DFT results

At the DFT (LDA) level, ZrCrB (space group P4/nmm, #129) shows a V/N of 12.2 Å³/atom.